Calculated properties

At the r²SCAN level, LuOs3B2 in P6/mmm shows a theoretical density of 16.18 g/cm3, an E_hull (compound itself excluded from the hull) of 83 meV per atom, a cohesive energy per atom of 7.16 eV/atom and a density of states at the Fermi level of 0.44 per eV per atom. According to r²SCAN, SrLaAl6 in P-6m2 has a theoretical density of 3.49 g/cm3, an E_hull (compound itself excluded from the hull) of 49 meV per atom, a cohesive energy per atom of 3.74 eV/atom and a density of states at the Fermi level of 0.41 per eV per atom. According to r²SCAN, Ca7Ag4Si4 in Imm2 has a theoretical density of 3.72 g/cm3, an E_hull (compound itself excluded from the hull) of 34 meV per atom, a cohesive energy per atom of 3.42 eV/atom and a density of states at the Fermi level of 0.41 per eV per atom. According to r²SCAN, HfCu4In in P-6m2 has a theoretical density of 10.46 g/cm3, an E_hull (compound itself excluded from the hull) of 4 meV per atom, a cohesive energy per atom of 4.20 eV/atom and a density of states at the Fermi level of 0.36 per eV per atom. According to r²SCAN, Ni2SbAs2P in Pm has a theoretical density of 6.94 g/cm3, an E_hull (compound itself excluded from the hull) of 41 meV per atom, a cohesive energy per atom of 3.76 eV/atom and a density of states at the Fermi level of 0.37 per eV per atom. According to r2SCAN+rVV10, SrAcI5 in P2/m has a theoretical density of 4.83 g/cm3, an E_hull (compound itself excluded from the hull) of 90 meV per atom and a cohesive energy per atom of 3.66 eV/atom. According to r²SCAN, Lu5Pt2Sn in I4/mcm has a theoretical density of 12.03 g/cm3, an E_hull (compound itself excluded from the hull) of 16 meV per atom, a cohesive energy per atom of 5.52 eV/atom and a density of states at the Fermi level of 0.83 per eV per atom. According to r²SCAN, VCoAs in Pnma has a theoretical density of 7.95 g/cm3 and a cohesive energy per atom of 4.53 eV/atom. According to r²SCAN, SrTaF7 in P21 has a theoretical density of 4.60 g/cm3 and a cohesive energy per atom of 5.54 eV/atom. According to r²SCAN, DyNiSb2 in P4/nmm has a theoretical density of 8.75 g/cm3, an E_hull (compound itself excluded from the hull) of 62 meV per atom and a density of states at the Fermi level of 0.55 per eV per atom. At the r2SCAN+rVV10 level, WSe3Cl in P-1 shows a theoretical density of 6.54 g/cm3, an E_hull (compound itself excluded from the hull) of 159 meV per atom and a cohesive energy per atom of 3.97 eV/atom. According to vdW-DF-cx, La2TeI2 in R-3m has a theoretical density of 5.82 g/cm3, an E_hull (compound itself excluded from the hull) of 11 meV per atom and a density of states at the Fermi level of 0.54 per eV per atom. According to r²SCAN, LuGeSbO6 in P312 has a theoretical density of 7.28 g/cm3, an E_hull (compound itself excluded from the hull) of -4 meV per atom and a cohesive energy per atom of 5.43 eV/atom. According to r2SCAN+rVV10, Cs2Sn2S3 in I213 has a theoretical density of 3.61 g/cm3, an E_hull (compound itself excluded from the hull) of 77 meV per atom and a cohesive energy per atom of 3.46 eV/atom. Experiment gives LuAlO3 (perovskite, Pnma) a density of 8.3 g/cm³ (single crystal, Ce-activated). At the r2SCAN+rVV10 level, lutetium orthoaluminate (LuAlO3) in R3c shows a theoretical density of 8.39 g/cm3, an E_hull (compound itself excluded from the hull) of 51 meV per atom and a cohesive energy per atom of 6.98 eV/atom. According to r2SCAN+rVV10, Li2Hf4Tc3 in I4/mmm has a theoretical density of 10.22 g/cm3, an E_hull (compound itself excluded from the hull) of 68 meV per atom, a cohesive energy per atom of 5.83 eV/atom and a density of states at the Fermi level of 0.53 per eV per atom. Measurements on Bi2WO6 (Pca21) find a density of 9.5 g/cm³. According to r²SCAN, BWO (Bi2WO6) in Pca2_1 has a theoretical density of 9.28 g/cm3, an E_hull (compound itself excluded from the hull) of -44 meV per atom and a cohesive energy per atom of 5.13 eV/atom. According to r²SCAN, Y2Si3O3N4 melilite has a theoretical density of 4.30 g/cm3, an E_hull (compound itself excluded from the hull) of 26 meV per atom and a cohesive energy per atom of 6.50 eV/atom. At the r2SCAN+rVV10 level, ThIrGe3 in Cmmm shows a theoretical density of 10.67 g/cm3, an E_hull (compound itself excluded from the hull) of 42 meV per atom, a cohesive energy per atom of 5.89 eV/atom and a density of states at the Fermi level of 0.30 per eV per atom. Experiment gives BiOBr (P4/nmm) a density of 8.082 g/cm³ (tetragonal, 288 K). According to r2SCAN+D4, tetragonal bismuthyl bromide has a theoretical density of 7.97 g/cm3 and an E_hull (compound itself excluded from the hull) of -79 meV per atom. Experiment gives CaUO4 (R-3m) a density of 7.45 g/cm³. At the r²SCAN level, calcium monouranate (CaUO4) in R-3m shows a theoretical density of 7.44 g/cm3, an E_hull (compound itself excluded from the hull) of -122 meV per atom and a cohesive energy per atom of 6.63 eV/atom. At the r²SCAN level, CsCdP3O9 in Pnma shows a theoretical density of 3.48 g/cm3, an E_hull (compound itself excluded from the hull) of -14 meV per atom and a cohesive energy per atom of 4.97 eV/atom. At the r2SCAN+rVV10 level, CuAcO2 in R-3m shows a theoretical density of 6.84 g/cm3 and a cohesive energy per atom of 5.88 eV/atom. According to r2SCAN+rVV10, ScCI in C2/m has a theoretical density of 4.74 g/cm3, an E_hull (compound itself excluded from the hull) of 43 meV per atom, a cohesive energy per atom of 5.38 eV/atom and a density of states at the Fermi level of 0.37 per eV per atom.